r2SCAN + T-matrix and Boltzmann transport predicts that As on Ga's site in zinc-blende GaP (F-43m) (neutral, 1e20 defects/cm³) (remark: this method missed its lab check) has a mean phonon relaxation rate due to defect scattering at 0.5 THz of 0.24 ns⁻¹, a mean phonon relaxation rate due to defect scattering at 1 THz of 5.6 ns⁻¹, a mean phonon relaxation rate due to defect scattering at 1.5 THz of 71 ns⁻¹, a mean phonon relaxation rate due to defect scattering at 2 THz of 290 ns⁻¹ and a mean phonon relaxation rate due to defect scattering at 3 THz of 73 ns⁻¹.
r2SCAN predicts that a free-standing (100) slab, 0.8 nm thick, of copper dialuminide (CuAl₂) (I4/mcm) (atomic layers: 8, termination: Al on both faces, as-cut spacing to next Al layer: 1.09 Å, adsorbate: ordered F on top face, coverage: 3.5 atoms/nm², temperature: 300 K, transport direction: [001], projection: atomic spheres) has a proportion of the total ballistic conductance G_bal in the fluorine adlayer of 1.2 %, a layer-resolved ballistic conductance fraction (layer 1 from the top, Al plane) of 9.3 %, a layer-resolved ballistic conductance fraction (layer 2 from the top, Al plane) of 9.5 %, a layer-resolved ballistic conductance fraction (layer 3 from the top, Cu plane) of 23.9 %, a layer-resolved ballistic conductance fraction (layer 4 from the top, Al plane) of 8.2 % and a layer-resolved ballistic conductance fraction (layer 5 from the top, Al plane) of 7.9 %.
r2SCAN+rVV10 predicts that the etch step (*O)2Si(OH)2 + H2O(g) + NH3(g) → (*O)Si(OH)3 + *OH + NH3(g) (H2O breaking the Si-O back bond, with NH3 as the proton's relay) on α-quartz SiO₂(0001) slab at a geminal hydroxyl coverage of 9.7 OH/nm² (1.44 nm² supercell) has a ΔE_ZPE, adsorbed reactant to TS of -0.03 eV, a ZPE correction to the transition-state energy relative to the separated reactants of 0.18 eV, a vibrational zero-point term in the energy of co-adsorption of both unreacted molecules of 0.21 eV and a ΔE_ZPE (separated reactants → separated products) of 0.11 eV.
HSE06 predicts that interstitial Cl in 4H-SiC (P63mc) (in the lowest form on its migration path) (remark: not checked against measurements) has a lowest eigenvalue of the elastic dipole tensor in charge state +1, with the Fermi level at the VBM (positive for lattice expansion) of 11.5 eV, an elastic dipole tensor, middle principal component, q = +1, EF at VBM, positive if the defect expands the lattice of 16.5 eV and a highest principal component of the elastic dipole tensor, P_max (charge state +1, Fermi level at the valence band maximum, positive for expansion of the host) of 43.2 eV.
rev-vdW-DF2 predicts that Si-terminated TaSi₂(101̄2) with one Ta atom 1.2 Å below the surface replaced by N (relaxed N position: off-site) has a N height above the topmost atoms of the clean surface of -0.82 angstrom, an off-center displacement of N of 1.39 angstrom, a shortest N–Si distance of 1.79 angstrom, a N Bader charge of -2.21 e and a largest shift in a host atom's position of 0.63 angstrom.
r2SCAN+rVV10 gives the removal of one surface atom as GeF4(g) on initially bare Si0.5Ge0.5(100), with buckled dimers (p(2×2)), after adsorbing 3.3 HF per nm² (surface unit cell of 1.23 nm²) (remark: not checked against measurements; an upper bound; one random arrangement of the alloy) a minimum removal energy over the sites sampled, any ligands coming from the surface of 9.24 eV.
optB88-vdW//rev-vdW-DF2 predicts that O₂ adsorbed on Si-terminated MnP-type RhSi(011) (axes b < a < c) (remark: the same calculation in rev-vdW-DF2 missed its lab check) has an E_ads (negative if bound) of -2.38 eV and an energy of formation from H₂O(g) and H₂(g) of 2.38 eV.
r2SCAN + spin-orbit coupling + Boltzmann transport with a constant mean free path predicts that LuB₂C₂ (P4/mbm) (r2SCAN-optimized geometry) (remark: the same calculation in r2SCAN missed its lab check) has an apparent carrier density 1/(e·abs(⟨RH⟩)) at 295 K of 2.21 ×10²² cm⁻³ and a Hall-effect mobility at 295 K per nm of carrier mean free path of 1.84 cm2/V·s.
transition-state theory on rev-vdW-DF2//r2SCAN+rVV10 gives the reaction Mo(CO)6 → Mo(CO)5* + CO* at a full inhibitor layer of acetic acid (bound by AcOH → C2H3O2* + ½ H2; 7.4 per nm²) on clean W(110) (surface cell area 1.48 nm², p = 10 Pa) (remark: not checked against measurements; a structure isn't fully relaxed; from a constrained structure, not a true saddle; the inhibitors move aside, over an unknown barrier; with estimated vibrations) a common logarithm of the forward reaction rate coefficient (per second, from the adsorbed state) at 250 °C of -50.0.
transition-state theory on r2SCAN+rVV10 gives the reaction [C4H7O]* + Hf(NMe2)4 → NMe2* + [C4H7O]Hf(NMe2)3* (Hf(NMe2)4 = tetrakis(dimethylamido)hafnium) at a full inhibitor layer of butanal (bound by butanal → C4H7O* + ½ H2; 5.6 per nm²), less one molecule per cell, on bare TiN(100) (1.78 nm² cell, gas at 10 Pa) (remark: not checked against measurements; an unconfirmed saddle; with estimated vibrations) a log10(A / s⁻¹) for the reaction from the adsorbed state at 250 °C of 7.8 and a common logarithm of the forward reaction rate coefficient (per second, from the adsorbed state) at 250 °C of -6.9.
r2SCAN+rVV10 gives the reaction O-H* + SiH2(NEt2)2 → O-SiH2(NEt2)* + HNEt2 (first ligand exchange) on hydroxylated (0001) surface of α-Al₂O₃ with a bridging OH density of 15.3 nm⁻² (surface cell area 1.37 nm²) a transition-state interatomic distance of the H–N bond made in the reaction of 1.91 angstrom, a transition-state interatomic distance of the Si–O bond made in the reaction of 1.81 angstrom, a d(O–H) at the TS (bond cleaved) of 0.99 angstrom, a d(Si–N) at the TS (bond cleaved) of 1.82 angstrom and a lower bound on ν‡ (imaginary mode, absolute value) of 998 cm^-1.
r2SCAN+rVV10//rev-vdW-DF2 predicts that the elementary step CH₂C(CH₂)N* + * → CH₂CN* + CH₂* on Si-terminated NiSi₂(111) (remark: the same calculation in rev-vdW-DF2 missed its lab check) has an activation energy (Ea) relative to the adsorbed reactant state of 1.87 eV.